Computed values

At the rev-vdW-DF2 level, CCHCHCC adsorbed on Sc/Si-terminated ScSi(010) (axes c < a < b) shows a net Bader charge on the adsorbate of -3.59 e, a work function change on adsorption (one adsorbate per 1.16 nm²) of 0.51 eV and a highest harmonic wavenumber of the adsorbate of 2938 cm-1.
According to ωB97M-V//ωB97X-D3(BJ), the gas-phase dissociation AsH2(OtBu)⁻ → AsH(OtBu)⁻ + H (remark: not checked against measurements; the ion is at best metastable) has a dissociation energy at 0 K of 1.58 eV.
According to r²SCAN+rVV10, octafluorocyclobutane adsorbed on TiN(111), with a full layer of O in the places of the next N, and H on one O in three (intact molecule, surface coverage 1.08 nm^-2) (remark: an idealized termination) has a shortest hydrogen bond (O-H···F, from the surface's H to the acceptor) of 2.17 Å.
At the r2SCAN level, an extra Rh atom in amorphous Zr41Si11N48 (relaxed from the largest voids, mean over sites) (remark: a learned potential made the glass) shows a Bader charge of Rh (at rest) of -0.78 e, a Bader volume of Rh (at rest) of 21.5 Å³, a magnetic moment of Rh (at rest) of 0.0 μB and a distance from Rh to its nearest atom (at rest) of 2.18 Å.
At the rev-vdW-DF2 level, Ni(CO)<sub>2</sub> adsorbed on (110)-oriented, Al/Ni-terminated NiAl after prior adsorption of 5.3 Al(CH<sub>3</sub>) per nm² (0.94 nm² of surface per periodic cell) shows a net Bader charge on the adsorbate of -1.31 e, a work function change on adsorption of 0.46 eV and a highest harmonic wavenumber of the adsorbate of 1984 cm-1.
According to B2GP-PLYP-D3(BJ)//ωB97X-D3(BJ), the gas-phase dissociative ionization e⁻ + Mo(NMe2)3 → Mo(NMe2)2 + NMe2⁺ + 2 e⁻ (remark: not checked against measurements; a ground state's spin is unsure; the ion is taken intact, though it has a lower isomer) has a thermochemical threshold energy at 0 K of 12.06 eV.
According to rev-vdW-DF2//r²SCAN+rVV10, the reaction Sc* + F* + HCOOH(g) → Sc(HCOO)* + HF(g) at a top Sc atom (originally bonded to 5 F) on fivefold site of ScF<sub>3</sub>(100) (simulation cell with a 1.62 nm² cross-section parallel to the surface) (remark: not checked against measurements) has a reaction energy of the ligand's uptake of -0.62 eV.
At the ωB97M(2) with measured sublimation enthalpies and rev-vdW-DF2's formation energy of the solid level, the reaction Ti(N(CH3)2)3Cp(g) + 2 SiCl4(g) + 5 H2(g) → TiSi2(s) + 3 CH3NCH2(g) + 5/2 C2H4(g) + 8 HCl(g) (remark: the same calculation in ωB97M-V missed its lab check) shows a reaction enthalpy at 298 K of 9.59 eV.
At the LAK on r²SCAN geometries level, an O atom (bonded to 2 In and 1 Ga; 2.90 Å from the defect) at an O vacancy holding two H (charge +2; as one H on metal and a hydroxyl; the missing O was bonded to 2 In and 1 Ga; nearest metals Ga at 1.9 Å, In at 2.3 Å, In at 2.3 Å, Ga at 3.6 Å and In at 3.7 Å) in amorphous In-Ga oxide (In:Ga = 1:1) (remark: such values missed their lab check; a learned potential made the glass) shows a quadrupole coupling C_Q of ¹⁷O of 4.61 MHz.
According to LDA, polar orthorhombic (Pca21) ZrO2 with uncompensated vacancies on 3.12% of the O sites ((111) film at -2% biaxial strain, Zr32O62 cell, single domain, axis 1 the long one and 3 along the polarization as counted from fluorite) (remark: not checked against measurements) has an elastic constant C11 of 427 GPa, an elastic constant C22 of 382 GPa, an elastic constant C33 of 299 GPa, an elastic constant C23 of 124 GPa, an elastic constant C13 of 139 GPa and an elastic constant C12 of 195 GPa.
According to HSE06 (partly with r²SCAN force constants) + T-matrix and Boltzmann transport, a substitutional Mo impurity in cubic diamond (C) (net charge -1, 1 unpaired e⁻, 1E20 defects/cc, free-carrier scattering omitted) (remark: the same calculation in r2SCAN missed its lab check on dopants that give free carriers; leaves out scattering by the defect's spin or reorientation; rough, as its electronic state depends on the k-points; the force constants are rough) has a mean phonon-defect scattering rate from the force-constant change alone (4 THz) of 0.65 ns⁻¹, a mean phonon-defect scattering rate from the force-constant change alone (6 THz) of 3.6 ns⁻¹, a mean phonon-defect scattering rate from the force-constant change alone (8 THz) of 14 ns⁻¹, a mean phonon-defect scattering rate from the force-constant change alone (12 THz) of 310 ns⁻¹, a mean phonon-defect scattering rate from the force-constant change alone (16 THz) of 190 ns⁻¹ and a mean phonon-defect scattering rate from the force-constant change alone (24 THz) of 120 ns⁻¹.
According to PBEsol, Ta at the B position in c-BN (uncharged, 2 unpaired e⁻) has a distance from Ta to N (the 4 nearest N) of 1.90 Å.